Q: What does PET-OMat-S (machine-learned potential) give for SnEu2SeTe2 (space group Immm)?
A: The G_Hill is 21.09 GPa, the E_Hill is 53.49 GPa, the polycrystalline Poisson's ratio ν (Hill average) is 0.268, the aggregate compressional wave velocity VP is 3.241 km/s, the transverse elastic wave velocity in the polycrystal is 1.823 km/s and the Debye temperature from elastic constants is 188.3 K.

Task: estimate the PET-OMat-S (machine-learned potential) result for Al3Cu2Y (space group P6/mmm).
Answer: G_Hill 63.88 GPa, E_Hill 156.3 GPa, stiffness matrix element C11 161.9 GPa, stiffness matrix element C12 45.36 GPa, stiffness matrix element C13 61.92 GPa and stiffness matrix element C33 192.0 GPa